Computed values

rev-vdW-DF2 predicts that VTiNbS6 in Cm (-0.75% uniaxial strain along [010]) has an a-axis lattice constant of 17.05 Å, a unit-cell parameter b of 3.253 Å, a lattice constant c of 6.230 Å, a density of 3.875 g/cc, an average nearest-neighbor distance ⟨d_NN⟩ of 2.409 Å and a shortest bond length from Ti to its first coordination sphere of 2.406 Å.
HLE17 gives GaAlNBi in Pmn2_1, #31 an average DOS within approximately ±0.2 eV of the Fermi level of 0.292 states/eV per atom.
r²SCAN+D4 gives C6H4Br2S in P2_1/c, #14 (1.5 GPa) a theoretical VBM–CBM gap of 2.77 eV.
r²SCAN predicts that RuW3Ni2Co2Al8 in Fmmm has an average DOS within approximately ±0.4 eV of the Fermi level of 0.607 states/eV per atom.